ZrGeO$_4$ (112) with a PtS$_2$ (0001) overlayer by r2SCAN+rVV10 → work of separation 0.512 J/m², shortest distance across 2.76 Å, interface dipole -0.487 eV